Calculated properties

| Formula | Symmetry | System | Method | Remark | Result |
|---|---|---|---|---|---|
| NaI (100) on top of RuSi (100) | - | - | r2SCAN+rVV10 | - | work of interfacial separation 0.874 J/m²; shortest nearest-neighbor distance across the interface 2.76 Å; interface dipole potential step ΔV -0.822 eV |
| AgScSe2 (10-10) covered by CdCl2 (0001) | - | - | r2SCAN+rVV10 with HSE06 band edges | - | VBO (film relative to the substrate) -3.10 eV; CBO (film relative to the substrate) 0.412 eV |
| InGaTeO6 | No. 150 | partner: Ag(001) | DFT (r2SCAN) | - | r²SCAN adhesion energy per unit area on silver (001) 1.27 J/m²; wetting ratio with the silver (001) surface calculated using the r²SCAN meta-GGA 0.63; r2SCAN interface energy with Ag(001) 1.34 J/m² |
| SiTe2 (10-10) on top of GaP (111)A, coincidence cell 3 | - | - | r2SCAN+rVV10 | - | shortest nearest-neighbor distance across the interface 2.25 Å; interface dipole potential step ΔV 0.351 eV |
| trigonal La2O3 (01-11) covered by Nd2O3 (01-11) | - | - | r2SCAN+rVV10 with HSE06 band edges | 4f levels left out | VBO (film relative to the substrate) -0.0362 eV; CBO (film relative to the substrate) -0.0377 eV |
| BiTeCl on TeO2 | - | - | r2SCAN+rVV10 | - | interfacial binding energy (E_b) 11.2 meV Å⁻²; interfacial distance 2.99 Å; potential step due to the interface dipole -0.0114 eV |
| interface between Mg and BeTe (110) | - | - | DFT (r2SCAN) | - | γ_int -0.197 J/m² |
| LuS (100) on top of SrO (100) | - | - | r2SCAN+rVV10 | - | shortest nearest-neighbor distance across the interface 2.34 Å; interface dipole potential step ΔV 2.69 eV |
| hexagonal Co (10-11) on top of BeF2 (10-10) | - | - | r2SCAN+rVV10 | - | shortest nearest-neighbor distance across the interface 1.99 Å; interface dipole potential step ΔV -0.706 eV |
| amorphous LaScO3 on 4H-SiC | - | - | dielectric-dependent PBE0 | a learned potential made the glass | theoretical E_g (insulator) 5.46 eV |
| Ti (0001) on top of BAs (111)B | - | - | r2SCAN+rVV10 | this method failed a lab check: work of separation | work of interfacial separation 3.94 J/m² |
| TiAl (101)/AlF3 (11−20) (rhombohedral trifluoride type) stack | - | - | r2SCAN+rVV10 with HSE06 band edges | - | n-type Schottky barrier height 2.75 eV |
| BeTe (110) on top of LaCrO3 (100) | - | - | r2SCAN+rVV10 | - | work of interfacial separation 1.78 J/m²; shortest nearest-neighbor distance across the interface 1.56 Å; interface dipole potential step ΔV 1.70 eV |
| BaS3 (100) covered by monoclinic HfO2 (11-1) | - | - | r2SCAN+rVV10 with HSE06 band edges | - | VBO (film relative to the substrate) -2.36 eV; CBO (film relative to the substrate) 0.853 eV |
| interface between Ti and BeTe (001) | - | - | DFT (r2SCAN) | - | γ_int 0.0443 J/m² |
| Hf3Ti3Ge2B | No. 189 | - | DFT (r2SCAN) | - | ρ_calc 9.33 g/cc; energy above the convex hull of competing phases -4 meV per atom; atomization energy per atom 5.93 eV atom⁻¹; electronic density of states at the Fermi level N(E_F) 0.47 per eV per atom |